First-principles data

We ran r2SCAN+rVV10 with HSE06 band edges on a substitutional La impurity at the Mg site in cubic CdMg3Te4 (P-43m) (an ordered alloy, with the pure elements as reservoirs) (remark: not checked against measurements) and found that its midgap formation energy is -0.71 eV and its stable charge state q at midgap EF is 1 e. We ran rev-vdW-DF2 on r2SCAN+rVV10 geometries on one V atom on free-standing monolayer 1T-TiS2 with two S vacancies, one in each face and as close as they can be (remark: not checked against measurements; the empty opening is metastable; assumes that the spin changes freely) and found that its through-plane migration barrier across the sheet from the landing site is 0.90 eV.